Q: What does r2SCAN+rVV10 give for Ni3AuC [#221] (in the Ni3AuO lattice)?
A: The calculated bandgap energy is 0.0 eV.

Q: What does LDA give for CuPtNiGa [P4/nmm] (on the lattice of PtAuNiGa)?
A: The calculated bandgap energy is 0.0 eV.

Q: What does DD-r2SCANH give for Rb3NbO4 [I-42m] (+4.5% biaxial strain in the (100) plane)?
A: The calculated bandgap energy is 6.6 eV.

Q: What does WC give for LuCuO2 [#194]?
A: The calculated bandgap energy is 2.4 eV.

Task: estimate the HSE06 result for Mg2LaAs2 [#164] (+1.5% (0001) biaxial strain).
Answer: calculated bandgap energy 0.0 eV

Task: estimate the LDA result for Ti6NbAl5 [P2/m] (at 16 GPa).
Answer: calculated bandgap energy 0.0 eV

Q: What does TM give for K4NiPdS4 [#12] (-3.6% biaxial strain parallel to (001), zero out-of-plane strain)?
A: The calculated bandgap energy is 0.9 eV.

Q: What does r2SCAN give for SrLaPt2P2 [#164]?
A: The calculated bandgap energy is 0.0 eV.

Task: estimate the HISS result for Au8Ag [#139] ([110] axis strained uniaxially by +1%).
Answer: calculated bandgap energy 0.0 eV

Q: What does HSE06+D3 give for C2H5N11O2 [P-1] (at 4.5 GPa)?
A: The calculated bandgap energy is 3.0 eV.

Q: What does LAK give for PdIn [Pm-3m]?
A: The calculated bandgap energy is 0.0 eV.
In the lab, it shows a band gap of 0 eV (B2, a metal, no gap).

Task: estimate the SOGGA result for KBaBi [#216].
Answer: calculated bandgap energy 0.7 eV

Task: estimate the HSEsol result for Ti4InN2S [#187] (-1.2% (11-20) biaxial strain).
Answer: calculated bandgap energy 0.0 eV

Q: What does HSE12 give for Nb2TaW6 [C2/m]?
A: The calculated bandgap energy is 0.0 eV.

Task: estimate the r2SCAN0 result for FeS6F2 [#2] (NM calculation).
Answer: calculated bandgap energy 3.0 eV

Q: What does r2SCAN give for CaIrO3-type Ga2O3?
A: The calculated bandgap energy is 2.2 eV.
Experimentally, Ga2O3 (C2/m) has a band gap of 4.9 eV (bulk).

Q: What does HSE06 give for Mg2BeCd3Te6 [#156]?
A: The calculated bandgap energy is 2.0 eV.

Q: What does HSE06 give for RhPtNiGa [#216] (+2.25% biaxial strain parallel to (110), zero out-of-plane strain)?
A: The calculated bandgap energy is 0.0 eV.

Q: What does HSE06 give for Pb5S3SeTe [R3m]?
A: The calculated bandgap energy is 0.9 eV.

Q: What does PBEsol give for AlB2-type NbB2 [P6/mmm] (+4.5% shear strain between [1-100] and [11-20])?
A: The calculated bandgap energy is 0.0 eV.
As measured, unstrained NbB2 (AlB2 type, P6/mmm) has a band gap of 0 eV (a metal, no gap).

Task: estimate the PBEsol result for YAu2GaAl [#129] (+1.6% (001) biaxial strain).
Answer: calculated bandgap energy 0.0 eV

Q: What does BEEF-vdW give for Ba2OSe [P4/nmm]?
A: The calculated bandgap energy is 2.3 eV.

Task: estimate the r2SCAN result for VCoSi [#189].
Answer: calculated bandgap energy 0.0 eV

Q: What does r2SCAN+rVV10 give for TiSiC2 [#25]?
A: The calculated bandgap energy is 0.0 eV.

Q: What does LDA give for MoFeIrGe [#216] (remark: not the ground state)?
A: The calculated bandgap energy is 0.0 eV.

Q: What does HSE06+D3(BJ) give for NbPt3S4Se4 [#187]?
A: The calculated bandgap energy is 0.0 eV.

Task: estimate the HSE06+D3 result for C18H12BrN3O3 [#2].
Answer: calculated bandgap energy 3.1 eV

Task: estimate the HSE12s result for ordered Ta1.5Nb0.5WPt [#25].
Answer: calculated bandgap energy 0.0 eV

Q: What does r2SCAN give for Sb2O5 [#15] (remark: doubtful)?
A: The calculated bandgap energy is 1.2 eV.
In the lab, Sb2O5 (phase not stated) shows a band gap of 3.0 eV (anodic passive film on the metal).

Task: estimate the LDA result for Ti2FeN [P63/mmc] (on the lattice of Hf2FeN).
Answer: calculated bandgap energy 0.0 eV

Q: What does HSE06 give for TaMnSe5 [#11] ([010] axis strained uniaxially by -0.75%) (remark: not the ground state)?
A: The calculated bandgap energy is 0.0 eV.

Q: What does LDA give for Ag3AuHg2O8 [P-1] (+2% uniaxial strain along [100], other dimensions held)?
A: The calculated bandgap energy is 0.7 eV.